Computed values

GaAl3As2Sb2 (P3m1), (11-20) surface, 4.2 Å film by r2SCAN -> CBM depth below vacuum 3.73 eV
yttrium scandium gallium nitride (YSc6GaN8) (Pmm2), As_{N} defect (site 4 of 8), site fraction 1/16 by r2SCAN+rVV10+SOC (remark: doubtful: it includes the strain energy of another functional's geometry) -> ΔE_sub 4.83 eV